First-principles data

monoclinic W$_3$MoS$_2$Se$_6$ (space group Pm), uniaxial [010] strain of +3% by PBE+D3(BJ) -> longest distance from W to its first shell of neighbours 2.552 Å, mean transverse strain -0.537 %
WMo2ReS8 (space group Pmm2, orthorhombic), uniaxial strain ε = -0.75% along [001] by PBE+D3(BJ) -> longest distance from W to its first shell of neighbours 2.403 Å, mean transverse strain 0.137 %
orthorhombic ordered W$_{0.5}$Mo$_{0.5}$ (space group Imma), uniaxial [010] strain of +1.2% by PBEsol -> longest distance from W to its first shell of neighbours 2.743 Å, mean transverse strain -0.345 %
orthorhombic TiWO$_5$ (space group Pmn2$_1$), (001)-plane biaxial strain: +1% by PBE -> longest distance from W to its first shell of neighbours 2.227 Å, strain normal to the (001) plane -0.799 %
monoclinic ordered W$_{0.6}$Mo$_{0.4}$Si$_2$ (space group C2/m), uniaxial [010] strain of +2% by PBEsol -> longest distance from W to its first shell of neighbours 2.622 Å, mean transverse strain -0.382 %
NbWO4 (space group Cmmm) by PBE -> longest distance from W to its first shell of neighbours 2.055 Å